Simulation summary

stannous telluride, ultrathin sheet; DFT-PBE; CBM depth below vacuum: 3.80 eV
Hf2Pt2Se3S5, sheet, +1.5% biaxial strain in its plane; DFT-PBE; CBM depth below vacuum: 4.70 eV
plumbous oxide, ultrathin sheet, same cell size and shape as SnO; PW91; CBM depth below vacuum: 1.49 eV
WSSe, ultrathin sheet; DFT-r2SCAN (remark: doubtful); CBM depth below vacuum: 4.22 eV
GeSb2SeTe3, sheet, +3.6% uniaxial strain in its plane, at right angles to a shortest lattice vector, other dimensions held; DFT-PBEsol (remark: doubtful); CBM depth below vacuum: 5.39 eV
ordered Hf$_{0.5}$Zr$_{0.5}$SnSe$_{4}$, ultrathin sheet, same cell size and shape as HfZrSn$_{2}$S$_{8}$; DFT (LDA); CBM depth below vacuum: 5.37 eV
ordered MoS$_{0.5}$Se$_{1.5}$, ultrathin sheet, in-plane ε$_{xx}$ = ε$_{yy}$ = -1.5%; rSCAN (remark: doubtful); CBM depth below vacuum: 4.15 eV
MoSeTe, ultrathin sheet, +2.4% in-plane uniaxial strain perpendicular to the shortest lattice vector; HSE06@PBE; CBM depth below vacuum: 3.63 eV